formula, space group, functional, bulk elastic modulus [GPa]
rhombohedral HfTeH2, "R3m, No. 160", DFT-LDA, 107